Simulation summary

Within r2SCAN, interstitial hydrogen close to the interface between Al2O3 and GaN(0001) (5.1 Å into the GaN from interface 2, the N face, (000-1), of GaN against Al2O3, bonded to 1 N at charge +1, bonded to 3 Ga at charge -1) (remark: one site in one model; a metastable level in HSE06; the same calculation in HSE06 missed its lab check) is found to have a 0/-1 trap level above the GaN valence band edge of 1.41 eV.
Within HSE06, N-vacancy defect near the interface between SiO2 and GaN(1-100) (6.2 Å into the GaN from interface 2, at a site bonded to 4 Ga) (remark: one site in one model; a metastable level; this method missed its lab check) is found to have a +3/+2 trap level above the GaN valence band edge of 0.40 eV, an energy from the +3/+2 defect transition level up to the GaN CBM of 2.81 eV, a (+3/+2) charge transition level above the VBM of amorphous SiO2 of 1.67 eV, an E_C − E_t (+3/+2, a-SiO2) of 5.80 eV, a +2/+1 trap level above the GaN valence band edge of 0.35 eV and an energy from the +2/+1 defect transition level up to the GaN CBM of 2.86 eV.